DFT results

When La4RuPt (space group C2/c) is calculated with DFT-r2SCAN, the ε_2 at 3 eV excluding the intraband (Drude) term is 13 and the ε_2 at 5 eV excluding the intraband (Drude) term is 8.3.